DFT results

[r2SCAN+U] CaV4O10 (space group P-1): mass per unit volume = 3.60 g/cm3, energy relative to competing phases = 11 meV atom⁻¹
[r2SCAN+rVV10] CaPd4Al8 (space group #139): rigidity modulus = 76 GPa, Young's modulus = 190 GPa
[r2SCAN+rVV10] gamma-AgI: rigidity modulus = 4 GPa, Young's modulus = 12 GPa; vs lab value: AgI (wurtzite, P63mc): shear modulus 4.39 GPa (298 K, Hill average of measured single-crystal constants, ultrasonic pulse); AgI (β, P63mc): Young's modulus 12 GPa
[HSE06] ScGaO3 (space group #185): calculated minimum vertical gap between the valence and conduction bands = 5.07 eV, mass per unit volume = 4.98 g/cm3, energy relative to competing phases = 3 meV atom⁻¹
[an optimally tuned hybrid with spin-orbit coupling] NaCl-type MgSe: calculated band gap = 3.19 eV; vs lab value: MgSe (zinc blende, F-43m): band gap 4.05 eV (300 K)
[r2SCAN] Ti3SnO (space group #221): weighted surface energy γ̄ (Wulff shape) = 1.27 J m-2, proportion of the equilibrium particle surface occupied by the dominant facet type = 63 %, equilibrium crystal shape (ECS) flatness = 1, elongation of the equilibrium morphology = 1, sphericity of the Wulff shape = 0.93, E_form (5 nm NP) = -1.122 eV per atom
[PBEsol] OsZn15Sn16Sb32 (space group #81): magnetic moment = 0.00 μB per atom
[PBEsol] HfTaN (space group #129), (210)-oriented surface: work function Φ = 3.52 eV